Computed values

1. rutile SnO2 (space group P42/mnm), -1.5% uniaxial strain along [001]: HSE06@PBE theoretical smallest direct gap 2.456 eV [observed: unstrained SnO2 (rutile, P42/mnm): band gap = 3.7 eV (0 K)]
2. In2GaAlO6 (space group P-6m2, No. 187): GW (G0W0@PBE) theoretical smallest direct gap 3.736 eV